Calculated properties

Within harmonic transition-state theory on RPBE//rev-vdW-DF2, CH3C(CH2)CH2* → CH3C(CH)CH2* + H* on Mo(321) is found to have a log10 of the forward rate coefficient in s⁻¹ at 200 °C of 3.2, a log10 of the forward rate coefficient in s⁻¹ at 300 °C of 4.9, a log10 of the forward rate coefficient in s⁻¹ at 400 °C of 6.1 and a log10 of the reverse rate constant in s⁻¹ at 300 °C, per site at unit coverages of 2.2.
Within harmonic transition-state theory on optB88-vdW//rev-vdW-DF2, the reaction Ru(dmbd)(CO)2* → Ru(CO)2* + dmbd* on Ru(10-15) (dmbd: 2,3-dimethylbutadiene) (remark: the same calculation in rev-vdW-DF2 missed its lab check on barriers; a bond is so stretched that an adsorbate may be little more than its pieces) is found to have a log10 of the forward rate coefficient in s⁻¹ at 200 °C of 7.5, a log10 of the forward rate coefficient in s⁻¹ at 300 °C of 8.3 and a log10 of the forward rate coefficient in s⁻¹ at 400 °C of 8.9.
Within harmonic transition-state theory on optB88-vdW//rev-vdW-DF2, *Rh(CH2CHCH2)(CO)2 + *H → *Rh(CO)2 + *CH3CHCH2 on Rh(111) (remark: the same calculation in rev-vdW-DF2 missed its lab check on barriers; DFT didn't follow the whole path) is found to have a log10(kf/s⁻¹) at 200 °C, per site at unit coverages of 0.2, a log10(kf/s⁻¹) at 300 °C, per site at unit coverages of 2.4, a log10(kf/s⁻¹) at 400 °C, per site at unit coverages of 3.9 and a log10 of the reverse rate constant in s⁻¹ at 300 °C, per site at unit coverages of 5.0.
Within harmonic transition-state theory on rev-vdW-DF2, the reaction Ir(PF3)3* → Ir(PF3)2* + PF3* on Ir(111) (remark: this method missed its lab check on barriers; no saddle, as the path falls straight to the products) is found to have a log10 of the forward rate coefficient in s⁻¹ at 200 °C of 10.9, a log10 of the forward rate coefficient in s⁻¹ at 300 °C of 11.1, a log10 of the forward rate coefficient in s⁻¹ at 400 °C of 11.3 and a log10 of the reverse rate constant in s⁻¹ at 300 °C, per site at unit coverages of 8.6.
Al(CH3)2ClF dissociation into Al(CH3)ClF and CH3 on the Al-terminated (110) surface of γ-TiAl was studied in harmonic transition-state theory on rev-vdW-DF2 (remark: this method missed its lab check on barriers), where its log10 of the forward rate coefficient in s⁻¹ at 200 °C equals 3.0, its log10 of the forward rate coefficient in s⁻¹ at 300 °C equals 4.5, its log10 of the forward rate coefficient in s⁻¹ at 400 °C equals 5.5 and its log10 of the reverse rate constant in s⁻¹ at 300 °C, per site at unit coverages equals 4.2.